Calculated properties

Crystal & System & Theory & Remark & ε(+4/+3) − E_VBM, a-In2O3 [eV] \\
\hline
an O vacancy with 2 N in place of 2 O beside it near the interface of amorphous HfO2 on amorphous In2O3 & 5.4 Å into the amorphous HfO2 from interface 1 & hybrid DFT (HSE06) & one site in one model; one charge is only metastable; a nearby site is lower; a lower state of another sort isn't counted; the defect moves or rebonds away from this site; includes a wider rearrangement of the stack; an unsure charge correction; this method missed its lab check & 2.44 \\